Within GFN1-xTB (tight binding), ε-Ti₂N in P4₂/mnm is found to have a lowest optical phonon at the zone centre (negative if imaginary) of -140.5 cm⁻¹.
Within DFT (r2SCAN), Co₄NiPd₃Si₄ (cobalt nickel palladium silicide) in I4̄2m (same cell size and shape as Pt₄NiPd₃Si₄) (remark: doubtful) is found to have a lowest optical phonon at the zone centre (negative if imaginary) of 44.32 cm⁻¹.
Within PET-OMat-S (machine-learned potential), Sn2Ge7Si3 in P3m1 (+4.5% shear strain between [1-100] and [11-20]) is found to have a lowest optical phonon at the zone centre (negative if imaginary) of 34.68 cm⁻¹.
NiMo₃Se₈ (nickel molybdenum selenide) in R3̄ was studied in DFT (r2SCAN) (remark: doubtful), where its lowest optical phonon at the zone centre (negative if imaginary) equals 94.37 cm⁻¹.